Calculated properties

Crystal & Space group & Functional & Result \\
\hline
Ni$_{2}$LaGeAs & No. 129 & DFT (r2SCAN) & (ρλ)_max (worst transport axis) 21.8 ×10⁻¹⁶ Ω m² \\
Au$_{2}$Ag$_{2}$Ca & No. 139 & DFT (r2SCAN) & (ρλ)_max (worst transport axis) 22.1 ×10⁻¹⁶ Ω m² \\
Zr$_{2}$NiSe$_{6}$ & No. 12 & r²SCAN+rVV10 & (ρλ)_max (worst transport axis) 741 ×10⁻¹⁶ Ω m² \\
Sr3Ga2GeSi & Imm2 & DFT (r2SCAN) & (ρλ)_max (worst transport axis) 272 ×10⁻¹⁶ Ω m² \\
AgMg$_{5}$Y$_{4}$ & No. 12 & DFT (r2SCAN) & (ρλ)_max (worst transport axis) 26.4 ×10⁻¹⁶ Ω m² \\
Al$_{2}$PtZr & No. 62 & DFT (r2SCAN) & (ρλ)_max (worst transport axis) 113 ×10⁻¹⁶ Ω m² \\
Sr2GaSn3 & Cm & DFT (r2SCAN) & (ρλ)_max (worst transport axis) 133 ×10⁻¹⁶ Ω m² \\
Ir$_{4}$NiY$_{2}$P$_{3}$ & No. 115 & DFT (r2SCAN) & (ρλ)_max (worst transport axis) 121 ×10⁻¹⁶ Ω m² \\
ScYTe$_{2}$ & No. 160 & r²SCAN+rVV10 & (ρλ)_max (worst transport axis) 53.8 ×10⁻¹⁶ Ω m² \\
Ba2CaPd9 & R-3m & DFT (r2SCAN) & (ρλ)_max (worst transport axis) 33.1 ×10⁻¹⁶ Ω m²; spin polarization of the current -1 % \\
Cr$_{3}$Mo$_{5}$ & No. 65 & DFT (r2SCAN) & (ρλ)_max (worst transport axis) 9.94 ×10⁻¹⁶ Ω m²; spin polarization of the current -20 % \\
AgMg$_{3}$Ca$_{4}$ & No. 123 & DFT (r2SCAN) & (ρλ)_max (worst transport axis) 13.8 ×10⁻¹⁶ Ω m² \\
Ba3Zn5 & C2/m & DFT (r2SCAN) & (ρλ)_max (worst transport axis) 60.7 ×10⁻¹⁶ Ω m² \\
Ag3AuIn & Pnma & DFT (r2SCAN) & (ρλ)_max (worst transport axis) 17.7 ×10⁻¹⁶ Ω m² \\
Cu$_{3}$SbTe$_{4}$ & No. 31 & r²SCAN+rVV10 & (ρλ)_max (worst transport axis) 72.3 ×10⁻¹⁶ Ω m² \\
SmAuBi$_2$ & P4/nmm & r²SCAN+rVV10 & (ρλ)_max (worst transport axis) 29.6 ×10⁻¹⁶ Ω m² \\
AuCu$_{2}$Pd$_{9}$ & No. 123 & DFT (r2SCAN) & (ρλ)_max (worst transport axis) 8.75 ×10⁻¹⁶ Ω m²; spin polarization of the current 2 % \\
Sc4SnSbO & Cmcm & DFT (r2SCAN) & (ρλ)_max (worst transport axis) 32.6 ×10⁻¹⁶ Ω m² \\
Ir$_{7}$Y$_{2}$ & No. 166 & DFT (r2SCAN) & (ρλ)_max (worst transport axis) 21.0 ×10⁻¹⁶ Ω m² \\
Pd$_{3}$SrSi & No. 129 & DFT (r2SCAN) & (ρλ)_max (worst transport axis) 26.3 ×10⁻¹⁶ Ω m² \\
Zr4AlGeC2 & P-6m2 & DFT (r2SCAN) & (ρλ)_max (worst transport axis) 24.7 ×10⁻¹⁶ Ω m² \\
Al$_{2}$GaTi$_{3}$ & No. 65 & DFT (r2SCAN) & (ρλ)_max (worst transport axis) 13.3 ×10⁻¹⁶ Ω m² \\
Au$_{3}$Sr$_{2}$ & No. 71 & DFT (r2SCAN) & (ρλ)_max (worst transport axis) 23.7 ×10⁻¹⁶ Ω m² \\
Pd$_{14}$YSb & No. 123 & DFT (r2SCAN) & (ρλ)_max (worst transport axis) 15.7 ×10⁻¹⁶ Ω m² \\
Pt$_{2}$VNb & No. 65 & DFT (r2SCAN) & (ρλ)_max (worst transport axis) 11.9 ×10⁻¹⁶ Ω m² \\
La2NiSb2 & P63/mmc & r²SCAN+rVV10 & (ρλ)_max (worst transport axis) 161 ×10⁻¹⁶ Ω m² \\
Rh$_{2}$FeO$_{6}$ & No. 162 & r²SCAN+U & (ρλ)_max (worst transport axis) 34.2 ×10⁻¹⁶ Ω m²; spin polarization of the current 100 % \\
HfMn4B2 & Cmmm & DFT (r2SCAN) & (ρλ)_max (worst transport axis) 66.9 ×10⁻¹⁶ Ω m² \\
Al$_{6}$Ru & No. 63 & DFT (r2SCAN) & (ρλ)_max (worst transport axis) 66.0 ×10⁻¹⁶ Ω m² \\
ZnHfGe$_{2}$ & No. 129 & DFT (r2SCAN) & (ρλ)_max (worst transport axis) 87.8 ×10⁻¹⁶ Ω m² \\
In$_{4}$Ni$_{2}$Sc$_{3}$ & No. 174 & DFT (r2SCAN) & (ρλ)_max (worst transport axis) 203 ×10⁻¹⁶ Ω m² \\
Ti2W & P-3m1 & DFT (r2SCAN) & (ρλ)_max (worst transport axis) 10.8 ×10⁻¹⁶ Ω m² \\